Calculated properties

TiPdGe in F-43m
functional: OFR2
structural energy difference relative to the Pnma form: 58.97 meV/atom